Task: estimate the CCSD(T)//ωB97X-D3(BJ) result for gaseous GaH3(NH3) (name: amminetrihydridogallium) (remark: not checked against measurements).
Answer: vertical ionization energy 10.07 eV and adiabatic ionization energy (the cation is in loosely held pieces) 8.65 eV

Task: estimate the CCSD(T)//ωB97X-D3(BJ) result for gaseous AlCl2(NH2) (name: amidodichloroaluminium).
Answer: vertical ionization energy 10.56 eV

Task: estimate the r²SCAN-D4//ωB97X-D3(BJ) result for gaseous GaMe2Et (name: ethyldimethylgallium) (remark: this method's mean absolute error is over its lab check's limit).
Answer: vertical ionization energy 8.73 eV

Q: What does ωB97M-V//ωB97X-D3(BJ) give for gaseous [AlF3]2 (name: aluminium trifluoride dimer) (remark: unsure, as CCSD(T) disagrees)?
A: The vertical ionization energy is 14.90 eV and the adiabatic ionization energy is 13.57 eV.

Q: What does ωB97M-V//ωB97X-D3(BJ) give for gaseous Hf(NMe2)2(OH) (name: bis(dimethylamido)(hydroxo)hafnium) (remark: not checked against measurements)?
A: The vertical ionization energy is 5.77 eV, the adiabatic ionization energy is 5.55 eV, the vertical electron affinity is 0.09 eV, the adiabatic electron affinity is 0.26 eV and the anion vertical detachment energy is 0.54 eV.

Task: estimate the B2GP-PLYP-D3(BJ)//ωB97X-D3(BJ) result for gaseous MoO3 (name: molybdenum trioxide) (remark: not checked against measurements; spin-contaminated).
Answer: vertical ionization energy 12.00 eV

Q: What does ωB97M-V//ωB97X-D3(BJ) give for gaseous LaCl2Br (name: bromodichlorolanthanum)?
A: The vertical ionization energy is 10.58 eV.

Q: What does B2GP-PLYP-D3(BJ)//ωB97X-D3(BJ) give for gaseous GeMe3(OAc) (name: (acetato)trimethylgermane) (remark: not checked against measurements)?
A: The vertical ionization energy is 9.94 eV and the adiabatic ionization energy is 8.81 eV.

Q: What does B2GP-PLYP-D3(BJ)//ωB97X-D3(BJ) give for gaseous Au(OH) (name: hydroxogold) (remark: not checked against measurements)?
A: The vertical ionization energy is 10.09 eV, the adiabatic ionization energy is 10.04 eV, the vertical electron affinity is 1.53 eV, the adiabatic electron affinity is 1.63 eV and the anion vertical detachment energy is 1.84 eV.

Task: estimate the r²SCAN-D4//ωB97X-D3(BJ) result for gaseous Zr(NEtMe)3 (name: tris(ethylmethylamido)zirconium) (remark: not checked against measurements).
Answer: vertical ionization energy 5.11 eV and adiabatic ionization energy (the cation is rearranged) 4.74 eV

Q: What does ωB97M-V//ωB97X-D3(BJ) give for gaseous GaF3(OMe2) (name: (dimethyl ether)trifluorogallium) (remark: not checked against measurements)?
A: The vertical ionization energy is 12.25 eV, the adiabatic ionization energy (the cation is in loosely held pieces) is 10.68 eV, the adiabatic electron affinity (the anion is in loosely held pieces) is 0.86 eV and the anion vertical detachment energy (the anion is in loosely held pieces) is 3.51 eV.

Task: estimate the r²SCAN-D4//ωB97X-D3(BJ) result for gaseous Hdmamp (name: 1-dimethylamino-2-methyl-2-propanol) (remark: this method's mean absolute error is over its lab check's limit).
Answer: vertical ionization energy 8.11 eV

Q: What does B2GP-PLYP-D3(BJ)//ωB97X-D3(BJ) give for gaseous Mn(CO)4 (name: tetracarbonylmanganese) (remark: not checked against measurements; a ground state's spin is unsure; spin-contaminated)?
A: The vertical ionization energy is 7.89 eV and the vertical electron affinity is 1.22 eV.

Q: What does PBE0-D3(BJ)//ωB97X-D3(BJ) give for gaseous CuCp(CNMe) (name: (cyclopentadienyl)(methyl isocyanide)copper) (remark: not checked against measurements)?
A: The vertical ionization energy is 7.05 eV and the adiabatic ionization energy is 6.93 eV.

Task: estimate the r²SCAN-D4//ωB97X-D3(BJ) result for gaseous Hf(NH2)(NMe2) (name: amido(dimethylamido)hafnium) (remark: not checked against measurements).
Answer: vertical ionization energy 5.93 eV and adiabatic ionization energy 5.66 eV

Q: What does PBE0-D3(BJ)//ωB97X-D3(BJ) give for gaseous SnF(dmamp) (name: (1-dimethylamino-2-methyl-2-propoxo)fluorotin) (remark: not checked against measurements)?
A: The vertical ionization energy is 8.49 eV, the adiabatic ionization energy is 8.11 eV, the adiabatic electron affinity (the anion is rearranged) is 0.23 eV and the anion vertical detachment energy (the anion is rearranged) is 1.17 eV.